DFT results

formula & system & functional & remark & ⟨ICOHP⟩ of Br–Ti bonds, added Br bound to 1 Ti [eV] & mean Br-Ti bond order (ICOBI) for added Br bonded to 1 Ti \\
\hline
clean (110) surface of rutile-phase TiO$_2$ following HBr adsorption to a coverage of 3.5 molecules/nm² & 1.15 nm^2 surface supercell & r2SCAN+rVV10 & a rebuilt layer, which a real surface needn't reach; from a provisional projection; sensitive to the slab's thickness & -3.26 & 0.73 \\